DFT results

Q: What does LDA give for CaAgPb2 [No. 129]?
A: The G_Hill is 17.99 GPa, the Young's modulus E in the Hill approximation is 48.52 GPa, the elastic tensor component C11 is 80.89 GPa, the elastic tensor component C12 is 39.29 GPa, the elastic tensor component C13 is 41.55 GPa and the elastic tensor component C33 is 74.08 GPa.

Q: What does rigid-ion Morse (force field) give for BaZn2O3 [No. 71] (remark: doubtful: it relaxed to a cell whose proportions differ from the given one's by over 8%; without LO-TO splitting)?
A: The maximum zone-center phonon frequency (no LO-TO splitting) is 644 1/cm.

Task: estimate the r²SCAN result for Ag3Cu2F7 [No. 139] (under an applied pressure of 16 GPa).
Answer: atomic volume 11.3 Å3/atom

Q: What does r²SCAN give for LuVNO [No. 123] (+4.5% biaxial strain parallel to (001))?
A: The atomic volume is 12.7 Å3/atom.

Task: estimate the rev-vdW-DF2 result for zirconium molybdate [No. 12] (-1.6% uniaxial deformation along [001]).
Answer: electron effective mass 1.00 mₑ

Q: What does PBEsol give for Zr3ScS4 [No. 221]?
A: The E_form is -1.67 eV per atom.

Task: estimate the HSE06 result for Ta5V2 [No. 166] (remark: doubtful: it includes the strain energy of another functional's geometry).
Answer: E_form 0.03 eV per atom

Q: What does RPA@r²SCAN give for LaTaP2 [No. 166] (remark: doubtful: it includes the strain energy of another functional's geometry)?
A: The E_form is -1.10 eV per atom.

Task: estimate the r²SCAN result for ScZrP2 [No. 123].
Answer: density of electronic states g(E) within roughly 0.4 eV on either side of the Fermi level 0.332 states/eV per atom and ΔE relative to the R-3m configuration -0.288 meV/atom

Q: What does CAM-B3LYP give for Rb2LiHoF6 [Fm-3m]?
A: The maximum atom-resolved spin moment is 3.927 Bohr magnetons.

Q: What does r²SCAN give for NbMoCr3C2 [No. 8] (-1% uniaxial deformation along [001])?
A: The strain energy is 0.614 meV/atom and the σ_uniaxial (tensile > 0) is -1.641 GPa.

Task: estimate the PBEsol result for HfCr2In [No. 123] (remark: not the ground state).
Answer: calculated E_gap 0.00 eV

Task: estimate the LDA result for TiFe4In [No. 216] (+0.8% biaxial strain parallel to (111)) (remark: doubtful).
Answer: magnetic moment 0.92 μ_B/atom

Task: estimate the PET-MAD-S 1.6 (machine-learned potential) result for Sn4Ge4SeSTe6 [No. 2] (+2.4% biaxial strain parallel to (001)).
Answer: atomic volume 29.2 Å3/atom

Task: estimate the HSE06 result for BaAgAl2 [No. 166] (in the unit cell of BaAgZn2).
Answer: calculated E_gap 0.00 eV

Q: What does HSE06 give for Rb2TiWN4 [No. 82]?
A: The atomic volume is 18.7 Å3/atom.

Task: estimate the LDA result for HfTaSnS6 [No. 8] (in the unit cell of HfVSnS6).
Answer: density of electronic states g(E) within roughly 0.2 eV on either side of the Fermi level 0.235 states/eV per atom

Q: What does r²SCAN give for Pb3Ti2O5F4 [I4/mmm]?
A: The atomic volume is 12.9 Å3/atom.

Q: What does AM05 give for Hf2Ru [No. 139]?
A: The 589 nm reflectivity is 52.56 %, the n(589 nm) is 4.461, the extinction coefficient k at 589 nm is 2.791, the n(193 nm) is 1.338 and the extinction coefficient k at 193 nm is 2.577.

Task: estimate the HSE06 result for Pb3Sn2HgS6 [No. 12].
Answer: E_form -0.40 eV per atom

Q: What does r²SCAN give for KRbMnF5 [No. 47]?
A: The magnetic moment is 0.50 μ_B/atom.

Task: estimate the BEEF-vdW result for TiCo [No. 221] (-3.6% uniaxial deformation along [111]).
Answer: strain energy 11.10 meV/atom and σ_uniaxial (tensile > 0) -7.323 GPa

Q: What does PET-MAD-S 1.6 (machine-learned potential) give for Li2C2N2SeS [No. 6]?
A: The E_form is -0.41 eV per atom.

Task: estimate the mBEEF result for Nb6WPd [I4/mmm].
Answer: atomic volume 16.9 Å3/atom